* ordered Hf0.5Zr0.5O2 (#7), Al at the Zr position, polar orthorhombic phase, Hf and Zr in alternate (001) planes, charge 0, spin 1/2, about C1 symmetry, nucleus: Zr with 7 O at 2.03 to 2.31 Å, 4.79 Å from the atom with the most spin: DD-PBE0 on HSE06 geometries (remark: a lower, rearranged state exists; the isotropic part is numerically unsure by about 3 MHz; the isotropic part lacks core polarization) ⁹¹Zr isotropic hyperfine coupling constant -2.35 MHz